First-principles data

r²SCAN gives the H-O pair (interstitial H and interstitial O) in cubic ruthenium monoaluminide (RuAl) [#221] (structure type: CsCl, supercell size: 108 sites) (remark: not checked against measurements; only an order of magnitude, with no vibrational entropy) an equilibrium log₁₀[c$_{pair}$/(c$_{1}$ c$_{2}$)] in dilute solution at 100 °C (c$_{1}$ and c$_{2}$ for unpaired atoms, all concentrations per host atom) of 0.8 and an equilibrium log₁₀[c$_{pair}$/(c$_{1}$ c$_{2}$)] in dilute solution at 400 °C (c$_{1}$ and c$_{2}$ for unpaired atoms, all concentrations per host atom) of 0.6.
PBEsol on rescaled r2SCAN geometries predicts that the Cu-N pair (Cu on Ru's site and interstitial N) in hexagonal elemental ruthenium (Ru) [#194] (periodic simulation cell of 96 sites) (remark: not checked against measurements; only an order of magnitude, with no vibrational entropy) has an equilibrium log₁₀[c$_{pair}$/(c$_{1}$ c$_{2}$)] in dilute solution at 100 °C (c$_{1}$ and c$_{2}$ for unpaired atoms, all concentrations per host atom) of 4.8 and an equilibrium log₁₀[c$_{pair}$/(c$_{1}$ c$_{2}$)] in dilute solution at 400 °C (c$_{1}$ and c$_{2}$ for unpaired atoms, all concentrations per host atom) of 3.1.
PBEsol on rescaled r2SCAN geometries gives the Al-O pair (Al on W's site and interstitial O) in cubic wolfram (W) [#229] (periodic simulation cell of 108 sites) (remark: not checked against measurements; the interaction reaches far, so further shells and periodic images may matter; only an order of magnitude, with no vibrational entropy) an equilibrium log₁₀[c$_{pair}$/(c$_{1}$ c$_{2}$)] in dilute solution at 100 °C (c$_{1}$ and c$_{2}$ for unpaired atoms, all concentrations per host atom) of 17.7 and an equilibrium log₁₀[c$_{pair}$/(c$_{1}$ c$_{2}$)] in dilute solution at 400 °C (c$_{1}$ and c$_{2}$ for unpaired atoms, all concentrations per host atom) of 9.8.
PBEsol on rescaled r2SCAN geometries predicts that the Ni-Cl pair (Ni on Cu's site and Cl on Cu's site) in cubic copper (Cu) [#225] (periodic simulation cell of 108 sites) (remark: not checked against measurements; only an order of magnitude, with no vibrational entropy) has an equilibrium log₁₀[c$_{pair}$/(c$_{1}$ c$_{2}$)] in dilute solution at 100 °C (c$_{1}$ and c$_{2}$ for unpaired atoms, all concentrations per host atom) of 1.8 and an equilibrium log₁₀[c$_{pair}$/(c$_{1}$ c$_{2}$)] in dilute solution at 400 °C (c$_{1}$ and c$_{2}$ for unpaired atoms, all concentrations per host atom) of 1.7.
PBEsol on rescaled r2SCAN geometries gives the Cu-C pair (Cu on Co's site and interstitial C) in cubic cobalt metal (Co) [#225] (periodic simulation cell of 108 sites) (remark: not checked against measurements; only an order of magnitude, with no vibrational entropy) an equilibrium log₁₀[c$_{pair}$/(c$_{1}$ c$_{2}$)] in dilute solution at 100 °C (c$_{1}$ and c$_{2}$ for unpaired atoms, all concentrations per host atom) of 1.5 and an equilibrium log₁₀[c$_{pair}$/(c$_{1}$ c$_{2}$)] in dilute solution at 400 °C (c$_{1}$ and c$_{2}$ for unpaired atoms, all concentrations per host atom) of 1.3.